Simulation summary

According to rev-vdW-DF2, NO adsorbed on Ir(211) has a shortest interfacial N–Ir bond, adsorbate N to surface Ir of 1.77 Å and a N-O bond length of the adsorbed species of 1.17 Å.